Computed values

D022 VPt3 [I4/mmm], (100) surface, 3.8 Å film
functional: DFT (PBEsol)
surface energy: 2.52 J/m²